Calculated properties

CdI2-type zirconium ditelluride / DFT-LDA / elastic constant C13 16.03 GPa / elastic constant C33 55.00 GPa / elastic constant C44 20.50 GPa / Poisson's ratio (Voigt–Reuss–Hill average) 0.215
orthorhombic NbGaBa2O6 (Pmm2) / DFT (PBE) / average volume per atom 13.7 Å³ per atom
tetragonal RuNb (P4/mmm) / DFT (PBEsol) / lowest zone-center optical phonon frequency (negative if imaginary) 138.0 cm⁻¹
tetragonal PbCu2GeS4 (I-4), -1.2% (001) biaxial strain / r2SCAN meta-GGA / conduction-band effective mass 0.48 m0
hexagonal TaTiSi2 (P-6m2) / r2SCAN meta-GGA / unit-cell edge length a 2.929 Å / c-axis length 8.277 Å / crystallographic density D_x 7.698 g/cc / mean nearest-neighbour (NN) spacing 2.660 Å / shortest Ta–X distance (X in the first shell) 2.697 Å / distance from tantalum to the furthest atom in its first coordination sphere 2.929 Å
orthorhombic NiRuGe2 (Pmn2_1) / DFT (PBEsol) / average volume per atom 13.9 Å³ per atom
rhombohedral RuW (R-3m) / DFT (PBEsol) / E_f 0.15 eV atom⁻¹
tetragonal Zr2GeSiO8 (I-4), uniaxial strain ε = +1.6% along [100] / GLLB-SC / calculated lowest direct band-gap energy E_dir 6.944 eV
hexagonal Ti3SeS2 (P-6m2), uniaxial strain ε = +0.5% along [0001] / GFN1-xTB (tight binding) / average volume per atom 16.5 Å³ per atom
monoclinic Zn2Cd2STe3 (Pm) / DFT (PBEsol) / E_f -0.38 eV atom⁻¹
rhombohedral In2PBi (R3m), uniaxial strain ε = -2.4% along [11-20] / vdW-DF / average volume per atom 34.9 Å³ per atom
monoclinic Al2GaInP4 (Cm) / DFT (PBEsol) / average volume per atom 21.5 Å³ per atom